Computed values

formula & space group & theory & remark & result \\
\hline
CaAgP (10-10) (P-62m) on CdS (111)A (F-43m) & - & r2SCAN+rVV10 with HSE06 band edges & - & valence-band offset (film minus the substrate) 1.96 eV; conduction-band offset (film minus the substrate) -0.00394 eV \\
Cmcm ZrGe2(001) on Fm-3m LiBr(100), fit 2 & - & r2SCAN+rVV10 & - & minimum atom–atom distance between film and substrate 2.85 Å; interface dipole Δ 0.362 eV \\
Hf6Al2O & Fm-3m & r²SCAN & the crystal is unstable & energy released on reaction with solid magnesium 2.03 eV per Mg atom \\
KBr (110) (Fm-3m) on RbLaO2 (10-14) (R-3m) & - & r2SCAN+rVV10 with HSE06 band edges & - & valence-band offset (film minus the substrate) -1.31 eV; conduction-band offset (film minus the substrate) -0.543 eV \\
F-43m AlP(111)A on P63mc ZnS(0001)B & - & r2SCAN+rVV10 & - & work of separation 2.50 J/m²; minimum atom–atom distance between film and substrate 2.26 Å; interface dipole Δ -0.622 eV \\
BN (0001) (P6_3/mmc) covered by V2AlC (0001) (P6_3/mmc) & - & r2SCAN+rVV10 & - & minimum atom–atom distance between film and substrate 2.28 Å; interface dipole Δ 1.95 eV \\
hexagonal Zr4Hf5 & P6_3/mcm, no. 193 & r2SCAN, harmonic & - & lowest zone-centre optical mode frequency calculated with r2SCAN (negative if imaginary) 74 cm⁻¹; r2SCAN maximum zone-center phonon frequency without the nonanalytic correction 194 cm⁻¹; lowest phonon frequency at cell-doubling wave vectors from r2SCAN (negative values denote imaginary modes) 47 cm⁻¹; largest imaginary phonon frequency (r2SCAN, given as negative, 0 if none) 0 cm⁻¹; highest phonon frequency calculated with r2SCAN 196 cm⁻¹; average phonon frequency ⟨ω⟩ calculated with r2SCAN 121 cm⁻¹ \\
cubic FeMnV2 & Fm-3m, no. 225 & r²SCAN & - & calculated band gap 0.00 eV \\